Computed values

[DFT (PBEsol)] Zn4AgInY6 (space group No. 139): average DOS within approximately ±0.4 eV of the Fermi level = 0.866 states/eV per atom, polycrystalline shear modulus in the Voigt-Reuss-Hill approximation = 32.55 GPa, modulus of elasticity (Hill average) = 84.11 GPa, highest Γ-point phonon frequency of the simulation cell = 175.3 cm^-1, E_mix (ref. Y3AgZn2 and Y3InZn2, both P4/mmm) = 8.760 meV/atom, Poisson's ratio from the Hill-averaged bulk and shear moduli = 0.292
[rVV10] W2HfO8 (space group No. 164), -0.8% biaxial strain in the (0001) plane (remark: doubtful: it relaxed to a cell whose proportions differ from the given one's by over 8%): energy relative to the unstrained structure = 0.650 meV/atom, average of the two in-plane principal stresses (tension taken as positive) = -0.810 GPa
[DFT (PBEsol)] Cu3Rh (space group No. 47): ρ(300 K) = 11.2 μΩ cm
[PET-OMat-S (machine-learned potential)] TaZrSi (space group No. 129): V/N = 18.3 A^3/atom
[DFT-LDA] ZrNb2C3 (space group No. 71): calculated band-gap energy = 0.00 eV
[vdW-DF-cx] Na2KH2F (space group No. 38): orientationally averaged effective hole mass (harmonic average) = 1.780 m₀, E_mix (ref. K3H2F and Na3H2F, both I4/mmm) = 35.26 meV/atom
[r²SCAN+D3(BJ)] Ga2AgLiSe4 (space group No. 121) (remark: doubtful): orientationally averaged electronic relative permittivity εr,∞ = 6.390, orientationally averaged refractive index in the long-wavelength limit = 2.528
[r2SCAN meta-GGA] Nb2C (space group P-3m1), -3.6% uniaxial strain along [0001], other dimensions held: average DOS within approximately ±0.2 eV of the Fermi level = 0.415 states/eV per atom, ⟨vF⟩ = 3.407 10⁵ m/s, energy relative to the unstrained structure = 27.94 meV/atom, uniaxial stress σ (positive in tension) = -17.80 GPa